Calculated properties

At the DFT-PBE level, the (110) surface plane of tetragonal intermetallic TiWRh<sub>2</sub> in P4/mmm, No. 123 (9.8 Å thick) shows a density of states within about 0.2 eV of the Fermi energy of 1.111 states/eV per atom.

At the DFT-r2SCAN level, the (10-10) surface plane of hexagonal zirconium nitride ZrN in P6<sub>3</sub>/mmc, No. 194 (8.2 Å thick) shows a density of states within about 0.2 eV of the Fermi energy of 0.355 states/eV per atom.

At the DFT-PBEsol level, the (110) surface plane of monoclinic WP<sub>2</sub> (11.6 Å thick) shows a density of states within about 0.2 eV of the Fermi energy of 0.468 states/eV per atom.

At the DFT-r2SCAN level, the (110) surface plane of Al (8.5 Å thick) shows a density of states within about 0.2 eV of the Fermi energy of 0.524 states/eV per atom.

At the DFT (LDA) level, a freestanding sheet of monoclinic titanium tin selenide TiSn<sub>2</sub>Se<sub>6</sub> in C2/m, No. 12 (2 ML) shows a density of states within about 0.2 eV of the Fermi energy of 0.274 states/eV per atom.

At the DFT-PBEsol level, the (11-20) surface of CoAl in R-3m (6.7 Å film) shows a density of states within about 0.2 eV of the Fermi energy of 1.040 states/eV per atom, a spin polarization P close to the Fermi level of -42.18 % and a largest single-site spin moment (m<sub>max</sub>) of 1.054 Bohr magnetons.

At the DFT-PBEsol level, the (100) surface of LaNi2P2 in I4/mmm (5.9 Å film) (remark: doubtful: this method may have relaxed the cell to another structure than the given one) shows a density of states within about 0.2 eV of the Fermi energy of 0.717 states/eV per atom.

At the PBE+D3(BJ) level, the (10-10) surface plane of hexagonal intermetallic BaCu in P6<sub>3</sub>/mmc, No. 194 (7.7 Å thick) shows a density of states within about 0.2 eV of the Fermi energy of 0.777 states/eV per atom.

According to revPBE, the (100) surface plane of MnP-type NiGe (10.8 Å thick) has a density of states within about 0.2 eV of the Fermi energy of 0.459 states/eV per atom.

According to WC, the (110) surface plane of B2 PtAl in Pm-3m, No. 221 (15.3 Å thick) has a density of states within about 0.2 eV of the Fermi energy of 0.372 states/eV per atom.

At the DFT (LDA) level, the (100) surface plane of orthorhombic intermetallic CoFe in Cmmm, No. 65 (8.3 Å thick) shows a density of states within about 0.2 eV of the Fermi energy of 1.149 states/eV per atom, a spin polarization P close to the Fermi level of -61.26 % and a largest single-site spin moment (m<sub>max</sub>) of 2.768 Bohr magnetons.

According to rev-vdW-DF2, the (100) surface of D022 TaAl3 in I4/mmm (7.7 Å film) has a density of states within about 0.2 eV of the Fermi energy of 0.538 states/eV per atom.

At the WC level, the (11-20) surface plane of hexagonal niobium sulfide NbS in P-6m2, No. 187 (8.2 Å thick) shows a density of states within about 0.2 eV of the Fermi energy of 0.841 states/eV per atom.

At the DFT-PBEsol level, the (110) surface of MnV in Pm-3m (10.1 Å film) (remark: doubtful) shows a density of states within about 0.2 eV of the Fermi energy of 0.883 states/eV per atom.

At the DFT-PBEsol level, the (100) surface plane of orthorhombic GeC<sub>3</sub> in Imm2, No. 44 (4.2 Å thick) shows a density of states within about 0.2 eV of the Fermi energy of 0.203 states/eV per atom.

According to DFT-PBE, the (001) surface plane of orthorhombic Ta<sub>3</sub>Ge<sub>4</sub>Si<sub>2</sub> in C222, No. 21 (6.7 Å thick) has a density of states within about 0.2 eV of the Fermi energy of 0.975 states/eV per atom.

According to BLYP, the (001) surface plane of monoclinic Ni<sub>3</sub>Se<sub>4</sub> (10.5 Å thick) has a density of states within about 0.2 eV of the Fermi energy of 0.721 states/eV per atom.

According to DFT-PBE, the (010) surface plane of orthorhombic chromium tungsten boride CrWB<sub>2</sub> in Amm2, No. 38 (4.5 Å thick) (remark: doubtful) has a density of states within about 0.2 eV of the Fermi energy of 0.920 states/eV per atom.

According to PBE+D3(BJ), a freestanding sheet of monoclinic HfZrSe<sub>2</sub>Te<sub>2</sub> in P2/m, No. 10 (4 ML) has a density of states within about 0.2 eV of the Fermi energy of 0.197 states/eV per atom.

At the SCAN level, LiFeP in P4/nmm shows a density of states within about 0.2 eV of the Fermi energy of 0.471 states/eV per atom.

At the DFT-r2SCAN level, orthorhombic scandium germanide ScGe in Cmcm, No. 63 shows a density of states within about 0.2 eV of the Fermi energy of 0.459 states/eV per atom and a mean carrier speed at the Fermi energy of 4.783 10⁵ m/s.

According to DFT-PBE, the (110) surface plane of β-LiAg in Pm-3m, No. 221 (11.2 Å thick) has a density of states within about 0.2 eV of the Fermi energy of 0.310 states/eV per atom.

According to DFT (LDA), a freestanding sheet of 1T-TiSe<sub>2</sub> (2 ML) has a density of states within about 0.2 eV of the Fermi energy of 0.304 states/eV per atom.

According to DFT-PBEsol, the (010) surface plane of orthorhombic PtSi in Pnma, No. 62 (5.4 Å thick) has a density of states within about 0.2 eV of the Fermi energy of 0.385 states/eV per atom.